{"compound": "Ge₅Si₃", "space_group": "#156", "method": "PBE", "wavenumber of the lowest-lying optical phonon at the Brillouin zone centre (negative if imaginary) [1/cm]": 56.41}
{"compound": "Hg₂STe", "space_group": "#123", "method": "PBEsol", "near-Fermi-level density of states (DOS, window half-width ≈ 0.2 eV) [states/eV per atom]": 0.459, "average band velocity magnitude at EF [10⁵ m/s]": 6.929}
{"compound": "RhCuAl2", "space_group": "P4/mmm", "method": "PBE", "volume [Å³/atom]": 14}
{"compound": "Ga₃InSe₃Te", "space_group": "#156", "method": "MACE-MPA-0+D3(BJ) (machine-learned potential)", "volume [Å³/atom]": 27}
{"compound": "HfNi₂Sn₂Zr", "space_group": "#160", "system": "+1% uniaxial strain along [0001]", "method": "LDA", "unit-cell parameter a [Å]": 4.224, "unit cell dimension c [Å]": 20.96, "density [g/cm^3]": 9.605, "average nearest-neighbour interatomic distance [Å]": 2.592, "shortest center-to-vertex distance in the Ni coordination polyhedron [Å]": 2.589, "maximum first-shell bond length around nickel [Å]": 2.632}
{"compound": "MnCoPd", "space_group": "I4mm", "method": "PBE", "near-Fermi-level density of states (DOS, window half-width ≈ 0.2 eV) [states/eV per atom]": 1.202, "average band velocity magnitude at EF [10⁵ m/s]": 2.460, "degree of spin polarisation around EF [%]": -13.66, "largest local magnetic moment (spin contribution) [Bohr magnetons]": 3.292}
{"compound": "iron selenide", "system": "2D sheet, +2% uniaxial strain along a shortest lattice vector, other dimensions held", "method": "LDA", "remark": "doubtful", "near-Fermi-level density of states (DOS, window half-width ≈ 0.2 eV) [states/eV per atom]": 0.639, "strain energy [meV atom⁻¹]": 2.482, "uniaxial membrane stress (negative in compression) [N/m]": 1.160}
{"compound": "Fe₂Ni₄PdPt", "space_group": "#38", "system": "-1.5% uniaxial strain along [001]", "method": "PBEsol", "unit-cell parameter a [Å]": 3.633, "lattice parameter b [Å]": 7.261, "unit cell dimension c [Å]": 7.186, "density [g/cm^3]": 11.35, "average nearest-neighbour interatomic distance [Å]": 2.472, "shortest center-to-vertex distance in the Fe coordination polyhedron [Å]": 2.451}
{"compound": "Co₉NbTa₂", "space_group": "#123", "system": "at 5 GPa", "method": "PBE", "calculated VBM–CBM gap [eV]": 0.0}
{"compound": "MgNa₂Se₂", "space_group": "#72", "system": "-2.4% uniaxial strain along [001]", "method": "PBEsol", "volume [Å³/atom]": 25}
{"compound": "vacancy-ordered double perovskite rubidium hexachlorostannate", "system": "-3% uniaxial strain along [110]", "method": "PBEsol", "electron effective mass [m_0]": 0.47}
{"compound": "chi-Co₃W", "method": "PBEsol", "net spin moment [Bohr magnetons per atom]": 0.2}
{"compound": "As₂Br₂ScV", "space_group": "#6", "system": "+1.5% uniaxial strain along [010]", "method": "GW (G₀W₀@PBE)", "calculated VBM–CBM gap [eV]": 1.1}
{"compound": "Li₂NbO₆Ta", "space_group": "#148", "system": "+3% biaxial strain in the (0001) plane", "method": "HSE06@PBE", "calculated VBM–CBM gap [eV]": 4.6}
{"compound": "Co5Al2Cu", "space_group": "P3m1", "method": "PBEsol", "near-Fermi-level density of states (DOS, window half-width ≈ 0.2 eV) [states/eV per atom]": 0.820, "degree of spin polarisation around EF [%]": -41.40, "largest local magnetic moment (spin contribution) [Bohr magnetons]": 1.677}
{"compound": "Ga₃InN₄", "space_group": "#156", "system": "-0.5% biaxial strain in the (0001) plane", "method": "PBE", "unit-cell parameter a [Å]": 3.289, "unit cell dimension c [Å]": 10.86, "density [g/cm^3]": 6.203, "average nearest-neighbour interatomic distance [Å]": 1.983, "shortest center-to-vertex distance in the N coordination polyhedron [Å]": 1.944, "maximum first-shell bond length around nitrogen [Å]": 2.196}